Simulation summary

crystal  symmetry  method  average volume per atom [Å³/atom]
Be₂N₃P  Cmc2₁  DFT-r2SCAN  7.8
Be₂N  P3̄m1  DFT-PBEsol  8.1